Calculated properties

ordered In0.875Al0.125Sb (F-43m); r2SCAN meta-GGA; (∂E_g/∂T)_V at room temperature: -0.19 meV/K; zero-point vibrational correction to the bandgap without lattice expansion: -18 meV; electron-phonon renormalization of the band gap at room temperature (fixed lattice): -63 meV